Formula & System & Method & Remark & Centroid of the Bi p resonance in the conduction band relative to E_VBM [eV] & Bottom of the Bi p level in the conduction band (above the valence band edge) [eV] & Upper edge of the Bi p band in the conduction band, relative to the VBM [eV] & Filling of the Bi p level in the conduction band [%] & Share on Bi of the Bi p level in the conduction band [%] \\
\hline
bulk ZnO (P63mc) in which bismuth occupies 2.78% of the zinc positions (impurity density 1.2×10²¹ cm⁻³) & periodic neutral impurities, r2SCAN lattice of the undoped host, spin-orbit coupling neglected & TASK on r2SCAN geometries & not checked against measurements & 4.52 & 4.07 & 5.29 & 0.0 & 33 \\